First-principles data

formula; symmetry; method; remark; result
HgIn4Br4; C2/m; r2SCAN+rVV10 shifted to the HSE06 gap; -; "computed absorption onset relative to the band gap 0.04 eV; direct absorption onset at α = 10 μm⁻¹ 2.01 eV"
Ni4IrCu; C2/m; r²SCAN; -; magnetization M 0.56 Bohr magnetons per atom
MnCu4Zn; P4/mmm; r²SCAN; -; density of states at the Fermi energy 0.28 per eV per atom
ScCuZn2; F-43m; r²SCAN; -; "unscreened Drude ħω_p 5.19 eV; lowest plasmon energy ħω_pl 13.69 eV; plasmonic quality factor −ε_1/ε_2 at 633 nm 0.47; solar absorptance at zero transmittance 44 %; luminous transmittance of a 10 nm thick film 41 %; avg. Im ε_inter for λ from 800 to 2500 nm 23"
CuN4O10; P21/m, #11; r2SCAN+rVV10; -; effective mass of electrons 27.00 m0
BeH4Yb; C2/c, #15; r²SCAN; -; "real part of the dielectric function at 633 nm 3.9; dielectric loss factor ε″ at 633 nm wavelength 2.8"
Pd4Ge3Si; Pm; r²SCAN; -; "unscreened Drude ħω_p 5.11 eV; unscreened plasma energy (minimum over polarisation directions) 4.64 eV; lowest plasmon energy ħω_pl 17.92 eV; solar absorptance at zero transmittance 42 %; luminous transmittance of a 10 nm thick film 21 %; energy width ΔE of the hyperbolic window 0.00 eV"
Br6GaInRb2; Fm-3m, #225; r2SCAN+rVV10; -; "mean Bader effective charge Q_B of Rb 0.89 e; mean Bader effective charge Q_B of In 1.46 e; mean Bader effective charge Q_B of Ga 0.75 e; mean Bader effective charge Q_B of Br -0.67 e"
Au5Zn2; Ibam, #72; r²SCAN; -; computed E_gap with SO coupling 0.00 eV
La2N3V2; C2/m, #12; r²SCAN; -; "orbital-resolved DOS at E_F for La 5d (eV⁻¹ per La atom) 0.38; orbital-resolved DOS at E_F for La 4f (eV⁻¹ per La atom) 0.099; orbital-resolved DOS at E_F for V 3d (eV⁻¹ per V atom) 0.95; orbital-resolved DOS at E_F for N 2p (eV⁻¹ per N atom) 0.088"
Hf4PdRh; Cmmm, #65; r²SCAN; metallic, and in good metals electrons carry most of the heat; "B/G 2.34; longitudinal wave speed c_L 4.19 km s⁻¹; sound velocity v_T (shear mode) 2.19 km s⁻¹; average sound speed v_avg 2.45 km s⁻¹; Debye temperature (Θ_D) 273 K; κ_min 0.67 W m-1 K-1"
V2MnRh; P4/mmm; r²SCAN; -; "R(450 nm) 51 %; R(550 nm) 56 %; R(633 nm) 57 %; R(650 nm) 58 %"
Ba2Pd4Sn3Ge; P-4m2; r²SCAN; -; "unscreened Drude ħω_p 4.33 eV; unscreened plasma energy (minimum over polarisation directions) 2.72 eV; lowest plasmon energy ħω_pl 11.43 eV; plasmonic quality factor −ε_1/ε_2 at 633 nm 0.92; solar absorptance at zero transmittance 35 %; luminous transmittance of a 10 nm thick film 46 %"
In6MgSn2; P-3m1, #164; r²SCAN; -; formation energy per atom 0.04 eV atom⁻¹
Fe13Si3; Pm-3m, #221; r²SCAN; -; "orbital-resolved DOS at E_F for Fe 3d (eV⁻¹ per Fe atom) 0.73; orbital-resolved DOS at E_F for Si 3p (eV⁻¹ per Si atom) 0.22"
F8Mn2Si; C2/m, #12; r2SCAN+U; -; energy separation to the next valence band of the same spin 0.33 eV
CuPdPtS4; Imma; r²SCAN; -; formation energy per atom -0.38 eV atom⁻¹
Li4MnO12TiW2; P1, #1; r2SCAN+U; -; magnitude of m_s(Mn) with SOC 2.55 Bohr magnetons
CaIn2Sb2; P63/mmc, #194; r2SCAN+rVV10; -; centroid of the occupied Sb 5p PDOS (E_F = 0) -2.93 eV
Ti2Pd3Au2; C2/m; r²SCAN; -; "mean Bader basin volume V_Bader of Ti 9.7 Å^3; mean Bader basin volume V_Bader of Pd 16.9 Å^3; mean Bader basin volume V_Bader of Au 20.4 Å^3"
CsGd2O4Rb; P-6m2, #187; r²SCAN; -; effective mass of electrons 0.67 m0
Cl8Hg3Rb2; C2/m, #12; r2SCAN+rVV10; -; "electron effective mass along a direction 28° from the reciprocal axis c* 0.59 m0; effective mass of electrons along the crystallographic b axis 0.69 m0; electron effective mass m_e* at 10° to [10−1] 0.80 m0"
Ti2TaZn; P4/mmm; r²SCAN; -; "V_zz at the Ti nucleus -0.69 ×10²¹ V/m²; η_Q(Ti) 0.00; modulus of the titanium nuclear quadrupole coupling e²Qq/h 4.11 MHz; max. NQR freq. (Ti) 0.880 MHz; V_zz at the Ta nucleus -14.5 ×10²¹ V/m²; η_Q(Ta) 0.00"
CN4Ti5; R-3m, #166; r²SCAN; -; density of states at the Fermi energy 0.39 per eV per atom
GaPdRhTi; I-4m2, #119; r²SCAN; -; "distance between the nearest rhodium and gallium atoms 2.69 Å; distance between the nearest titanium and palladium atoms 2.69 Å; distance between the nearest titanium and rhodium atoms 2.69 Å"
ScZr2; C2/m, #12; r²SCAN; -; "orbital-resolved DOS at E_F for Sc 3d (eV⁻¹ per Sc atom) 0.82; orbital-resolved DOS at E_F for Zr 4d (eV⁻¹ per Zr atom) 0.75"
AlAu4BaIn2; R-3m, #166; r²SCAN; -; "mean Bader effective charge Q_B of Ba 1.33 e; mean Bader effective charge Q_B of Au -1.06 e; mean Bader effective charge Q_B of In 0.56 e; mean Bader effective charge Q_B of Al 1.78 e"
Cu5GePd6; Immm, #71; r²SCAN; -; atomic volume 13.4 Å³/atom
InRhTb; P-62m, #189; r²SCAN; -; "terbium 5d occupation number per atom 2.0; centroid of the occupied Tb 5d PDOS (E_F = 0) -2.35 eV; rhodium 4d occupation number per atom 8.5; centroid of the occupied Rh 4d PDOS (E_F = 0) -2.23 eV; indium 5s occupation number per atom 1.1; centroid of the occupied In 5s PDOS (E_F = 0) -5.98 eV"
Nb2PdTa; P4mm, #99; r²SCAN; -; "V_zz at the Ta nucleus 8.52 ×10²¹ V/m²; η_Q(Ta) 0.00; modulus of the tantalum nuclear quadrupole coupling e²Qq/h 653 MHz; max. NQR freq. (Ta) 140 MHz; V_zz at the Pd nucleus -6.41 ×10²¹ V/m²; η_Q(Pd) 0.00"
Ca3CuIn3Si2; P-62m, #189; r²SCAN; -; "Im ε_inter at ħω = 0.5 eV 9.0; Im ε_inter at ħω = 0.75 eV 9.6; Im ε_inter at ħω = 1 eV 28; Im ε_inter at ħω = 1.25 eV 39; Im ε_inter at ħω = 1.5 eV 33; Im ε_inter at ħω = 2 eV 31"
PdAu3Al; C2/m; r²SCAN; -; "orbital-resolved DOS at E_F for Pd 4d (eV⁻¹ per Pd atom) 0.26; orbital-resolved DOS at E_F for Au 5d (eV⁻¹ per Au atom) 0.083; orbital-resolved DOS at E_F for Al 3p (eV⁻¹ per Al atom) 0.31"